Simulation summary

| formula | space group | system | functional | remark | result |
|---|---|---|---|---|---|
| m-phase HfO$_2$(001) on an amorphous SiO$_2$ layer | - | model's 3 Hf atoms bonded to six O in the monoclinic HfO2 in a stack | PBEsol on HSE06 geometries | atoms' shifts narrowly missed their lab check; one small model of the interface; the frozen core made Hf's shifts 21% too large in test molecules | mean initial-state Hf 4f binding-energy shift (relative to the mean line inside the monoclinic HfO2) -0.39 eV; lowest initial-state Hf 4f binding-energy shift (relative to the mean line inside the monoclinic HfO2) -0.49 eV; highest initial-state Hf 4f binding-energy shift (relative to the mean line inside the monoclinic HfO2) -0.24 eV |
| (001)-oriented polar orthorhombic Hf$_{0.5}$Zr$_{0.5}$O$_2$ (space group Pca2_1) between short-circuited (110)-oriented rhodium electrodes | - | 8-cation-layer film, cation-ordered, fcc Rh electrodes strained to the film's lattice, monodomain, sharp interfaces, polarization referenced to the cubic fluorite phase | TASK on r2SCAN+rVV10 geometries | not checked against measurements | through-thickness electric field in the film (positive along P, negative against it) 0.8 MV/cm |
| monoclinic gallium oxide | - | substitutional As impurity at the O site (As$_{O}$), O site in a shell of 3 Ga, mean radius 1.91 Å, charge states +1 and 0 with net moments of 0 μB and 1 μB respectively, the +1 state being metastable | DFT-r2SCAN | a lower electronic state was found; one charge is never the lowest (negative U); one vibration describes it poorly; the host also self-traps holes; from an extrapolated curve; such barriers missed their lab check, and real ones can be far lower | Marcus barrier height for hole trapping at the defect with charge 0 0.01 eV |
| polar orthorhombic Hf$_{0.5}$Zr$_{0.5}$O$_2$ (space group 29) with a cation-site Ce fraction of 6.25% | - | (001) epitaxial film, biaxial strain of 0%, alloy modelled by one Hf$_{15}$Zr$_{15}$Ce$_2$O$_{64}$ SQS, spatially uniform switching by oxygen transit through the metal planes, via Pbcm | DFT-r2SCAN | not checked against measurements | polarization reversal barrier 162.1 meV per formula unit; end-point energy difference of the switching path (final minus initial) at fixed dopant arrangement 0.0 meV per formula unit; spontaneous polarisation along c, taken as half the switched charge 70.2 μC cm⁻² |
| hydroxylated α-Al2O3(0001), with 15.3 bridging OH per nm² | - | reaction O-SiMe3* + ZnEt2 → O-ZnEt* + SiMe3Et (inhibitor's displacement; following O-H* + SiMe3(NMe2) → O-SiMe3* + HNMe2; the grafted Si is bonded to one O of the surface), 1.37 nm² cell | HSE06-D3(BJ)//r2SCAN+rVV10 | not checked against measurements; a lower path may exist | E$_a$ from the adsorbed state 3.82 eV; energy of the transition state above the separated reactants 2.90 eV; barrier for the back reaction of the adsorbed products 3.63 eV; overall reaction barrier, maximum energy rise from any state to a subsequent state, including product desorption 3.82 eV |
| alpha-gallium nitride | - | substitutional As impurity at the N site (As$_{N}$), charge +1, spin 1/2, about C1 symmetry, nucleus: Ga with 3 N at 1.90 to 1.91 Å and 1 As at 2.36 Å, 2.36 Å from the atom with the most spin | DFT-HSE06 | - | ⁶⁹Ga nuclear quadrupole coupling eQV_zz/h 49.3 MHz; asymmetry parameter of the electric-field-gradient (EFG) tensor 0.14; Voronoi atomic spin population ρ 0.074 electrons; s-projected spin magnetization within the atom's PAW sphere -0.004 electrons; integrated p spin density inside the atomic PAW sphere 0.041 electrons; atomic d spin population ρ$_d$ (PAW sphere) 0.020 electrons |
| anatase TiO2 with 1 Si for Ti in 8 formula units | - | (001) film at +2% biaxial strain, space group P-42m | r2SCAN+rVV10 | not checked against measurements | average length of the bonds to titanium 1.955 Å; min. Ti bond length 1.909 Å; effective number of neighbours coordinating titanium 6; Δr$_{max}$(Ti) from the ideal site 0.06 Å; average length of the bonds to silicon 1.812 Å; min. Si bond length 1.756 Å |
| a-InGaZnO (In:Ga:Zn = 4:1:1) | - | O atom (bonded to 1 In and 2 Ga; to 2 In and 2 Ga without the defect; 2.77 Å from the defect) at an O vacancy (charge +2; the missing O was bonded to 2 In and 2 Ga; nearest metals Ga at 2.2 Å, In at 2.3 Å, In at 2.5 Å, Ga at 2.8 Å and Zn at 3.3 Å) | DFT-r2SCAN | such values missed their lab check; a learned potential made the glass; includes a lasting rearrangement of the glass | ¹⁷O QCC (C_Q) 3.88 MHz; EFG tensor asymmetry 0.81 |
| gas-phase reaction GeCl3(NMe2) → GeCl3 + NMe2 | - | - | PBE0-D3(BJ) | - | length of the Ge-N bond to the dissociating ligand before dissociation 1.799 Å; total WMBO to the leaving ligand 0.88; relaxed force constant of the cleaved bond, before cleavage 343 N/m; Bader fragment charge of the leaving ligand before dissociation -0.43 e; bond snapping energy (electronic, unrelaxed fragments) 301 kJ mol⁻¹ |
| CH$_2$_ads → CH_ads + H_ads on aluminum-terminated RuAl(100) | - | - | rev-vdW-DF2 | not checked against measurements | Δ$_r$E for separately adsorbed species 0.54 eV |
| CaAg2Ge2 | I4/mmm | (101) top surface, current along [010], single crystal with fully diffuse surfaces | r2SCAN + a Boltzmann size-effect model | not checked against measurements; its bulk resistivity comes from a calculation that missed its lab check | square-wire resistivity at 295 K and 5 nm linewidth 50.9 μΩ-cm; square-wire resistivity at 295 K and 10 nm linewidth 32.2 μΩ-cm; square-wire resistivity at 295 K and 20 nm linewidth 22.7 μΩ-cm |
| low-density non-crystalline InGaZnO$_4$ (mass density 5.53 g/cm³) | - | Ga atom (neighbours O at 1.81, 1.82 and 1.83 Å; nearest metal Ga at 2.64 Å; 2.44 Å from the defect) at an O vacancy holding one H (charge 0; as H on metal; the missing O was bonded to 1 In and 2 Ga; nearest metals Ga at 1.6 Å, In at 2.1 Å, Ga at 2.4 Å, In at 3.5 Å and Zn at 3.5 Å) | HSE06 on r2SCAN geometries | a learned potential made the glass; this form is never the stable one in HSE06 | s-projected atomic spin population (PAW sphere) 0.024 electrons; p component of the local spin magnetization in the PAW sphere 0.062 electrons; spin-up minus spin-down d occupation in the atom's PAW sphere 0.023 electrons |
| isolated neutral Ge–Ge diatomic system | - | lowest electronic state found, relative to the separated-atom limit | scalar-relativistic r2SCAN | not checked against measurements | interaction energy at a separation of 0.25 Å 10404.0 eV; interaction energy at a separation of 0.3 Å 6850.5 eV; interaction energy at a separation of 0.35 Å 4514.4 eV; interaction energy at a separation of 0.4 Å 3100.9 eV; interaction energy at a separation of 0.45 Å 2221.4 eV; interaction energy at a separation of 0.5 Å 1620.9 eV |
| 4H-silicon carbide | - | substitutional O impurity at the C site (O$_{C}$), 4H stacking, hexagonal C position, uncharged defect, O relaxed off-centre, N$_{def}$ = 1·10²⁰ cm⁻³, orientation-averaged | r2SCAN + T-matrix and Boltzmann transport | this method missed its lab check; rough, as a distortion around the defect is nearly unstable | lattice thermal conductivity κ$_L$ at 300 K in the mass-only approximation for defect scattering 425 W/m·K; κ$_L$ (300 K, defect IFC perturbation only) 116 W/m·K |
| amorphous In-Ga-Zn oxide (In:Ga:Zn = 4:2:3) | - | Ga atom (bonded to 5 O; 3.41 Å from the defect) at interstitial H (charge -1; as a hydroxyl; nearest metals Zn at 2.7 Å, Ga at 2.7 Å, Zn at 2.7 Å, In at 2.8 Å and In at 3.0 Å) | LAK on r2SCAN geometries | such values missed their lab check; a learned potential made the glass; metals trap two of the electrons, and in HSE06 such forms are almost never as stable as charge +1; includes a lasting rearrangement of the glass | ⁷¹Ga quadrupole coupling constant (C_Q) 20.0 MHz |
| amorphous indium-gallium oxide (3:1 In:Ga) | - | O atom (neighbours In at 2.11 Å (which has 5 O), In at 2.12 Å (6 O), In at 2.21 Å (6 O), In at 2.45 Å (6 O)), quenched, defect-free, sample ID 2, 1 eV broadening applied, energy calibrant: measured ZnO peak | r2SCAN with half a core hole | not checked against measurements; a learned potential made the glass | maximum cross-section σ$_{max}$ of the 1st of 3 O K-edge absorption peaks 1.42 Mb; absolute height of the 2nd of 3 peaks in the oxygen K-edge absorption spectrum 1.13 Mb; maximum cross-section of the 3rd of 3 peaks in the O K-edge absorption spectrum 0.95 Mb |
| CH$_2$NCH$_2$* → CH$_2$NCH* + H* on Cu(111) | - | - | r2SCAN+rVV10//rev-vdW-DF2 | not checked against measurements | Δ$_r$E for separately adsorbed species 0.59 eV |
| clean monoclinic ZrO$_2$($\bar{1}$11) slab | - | surface O atom (bonded to 3 Zr, and to Mo of the adsorbate; 1.2 Å below the adsorbate-free surface's top heavy atom) beside the adsorbed product of the step MoO2Cl2 → MoO2Cl* + Cl*, at a coverage of 0.75/nm² | HSE06 ΔSCF on r2SCAN+rVV10 geometries | its lab check passed, but had no case like this; the product may have lower forms | O 1s XPS binding energy referred to the vacuum level of the surface before adsorption and calibrated to a single measured peak 535.34 eV; binding energy offset of the oxygen 1s photoemission peak from the substrate's own peak 0.17 eV |
| reaction Ir(cyclo[CCH2CH2CHCHCH2CH2CH])* → Ir* + cyclo[CCH2CH2CHCHCH2CH2CH]* on Ir(111) precovered with 3.9 O per nm² | - | A = 1.03 nm² | rev-vdW-DF2 | this method missed its lab check on clean surfaces' barriers; the saddle has no imaginary mode on a rigid slab; the layer rearranges into a higher form than its reference, and a lower one may exist; the barrier may be too low, as DFT didn't follow the whole path; DFT didn't follow the whole path | E$_a$ from the adsorbed reactant 2.03 eV; activation barrier for the back reaction starting from separately adsorbed products 1.38 eV; difference in gas-referenced transition-state energy between the covered and clean surfaces (covered − clean) 0.47 eV |
| near-interfacial V_O defect with one F atom added, a-Al$_2$O$_3$ on a-InGaZnO$_4$ | - | z = 6.4 Å into amorphous InGaZnO$_4$, with z = 0 at interface 1 | DFT-HSE06 | one site in one model | total spin magnetization in charge state +1 0.00 μ_B; shortest bond length of the F atom, to Zn, charge state +1 2.023 Å; IAO charge of the F atom, charge state +1 -0.61 e |
| NbSiAs | P4/nmm, No. 129 | relaxed using the r2SCAN functional | DFT-PBEsol | - | G/A (ballistic) across (001) 0.130 ×10¹⁵ S/m²; G/A (ballistic) across (100) 0.163 ×10¹⁵ S/m²; G/A (ballistic) across (110) 0.161 ×10¹⁵ S/m²; G/A (ballistic) across (101) 0.163 ×10¹⁵ S/m²; G/A (ballistic) across (111) 0.161 ×10¹⁵ S/m² |
| α-cristobalite SiO$_2$(101) slab terminated by 4.9 single Si–OH groups per nm² of surface | - | etch step (*O)3SiF + SF4(g) → (*O)2SiF2 + *OSF3 (SF4 breaking the Si-O back bond), in-plane cell area of 1.63 nm² | HSE06-D3(BJ)//r2SCAN+rVV10 with a CCSD(T) cluster correction | r2SCAN+rVV10 missed its lab check on barriers | E$_a$ (from the adsorbed state) 1.42 eV; ΔE$_{TS}$ vs. isolated reactants 0.90 eV; reverse barrier 0.34 eV |
| the reaction Al(MeCp)(CH3)* → Al(CH3)* + (MeCp)* on Al/Sc-terminated Al3Sc(111) | - | - | harmonic transition-state theory on optB88-vdW//rev-vdW-DF2 | the same calculation in rev-vdW-DF2 missed its lab check on barriers; the saddle has no imaginary mode on a rigid slab | decadic logarithm of the forward rate coefficient in s⁻¹ at 200 °C 11.4; decadic logarithm of the forward rate coefficient in s⁻¹ at 300 °C 11.7; decadic logarithm of the forward rate coefficient in s⁻¹ at 400 °C 11.9; log10 of the site-normalized backward rate constant in s⁻¹ at unit coverages, 300 °C 4.5 |
| Cl⁺ elimination from IrCl2(OH)⁺ in vacuum to yield IrCl(OH) | - | - | ωB97M-V//ωB97X-D3(BJ) | not checked against measurements | ΔE of dissociation at 0 K 6.36 eV |